Cd₂Zn₅S₅Se₂ (R3m, #160), neutral Oᵢ, supercell of 42 atoms / r2SCAN / theoretical largest E_g near the Fermi energy: 1.763 eV / theoretical electronic gap between occupied and empty levels: 1.763 eV
WRh3 (Pm-3m), (111) surface, 11.0 Å film / HSE06 / vacuum work function: 5.19 eV
CrZnSF₅ (P1, #1), neutral V_F (site 8 of 10), relative to the pure elements, supercell of 32 atoms / r2SCAN (remark: doubtful: a label or description may not fit the structure that was computed) / E_form: 2.59 eV
ScPtPd₆ (P4/mmm, #123) / vdW-DF2 / N(E) within ~0.4 eV of E_F: 1.161 states/eV per atom
Sc₅Co₂Au (Fmmm, #69), Cu_Au, sublattice concentration 1/4 / optPBE-vdW / N(E) within ~0.4 eV of E_F: 1.106 states/eV per atom
YPd₄Zn₈ (C2/m, #12), neutral V_Zn (site 2 of 4), relative to the pure elements, supercell of 26 atoms / r2SCAN / E_form: 0.92 eV
Ba₄BiI₅ (Immm, #71) / r²SCAN+SOC / direction-averaged hole mass m_h (harmonic mean): 0.537 m0
Mg2AgGeTe4 (I-42m), Si substituting for Ge, 1 in 5 / HSE06 / ΔE_sub: -0.16 eV